DFT results

a-Al₂O₃ (7.2 OH/nm²), In atom (in C2H6In; bonded to 2 C, and to 2 O of the surface) of reacted InMe3 (split into C2H6In (on O) and CH3 (on Al)), adsorbed at a surface density of 0.90 × 10¹⁴ per cm² | r2SCAN+rVV10 (remark: one small patch, and a learned potential made the glass; the surface is metastable, as it has a lower form; other products may be lower) | shortest bond length In-C: 2.15 Å | longest bond length In-C: 2.16 Å | shortest bond length In-O (to the surface): 2.30 Å | longest bond length In-O (to the surface): 2.43 Å | height above the adsorbate-free surface's top heavy atom: 0.2 Å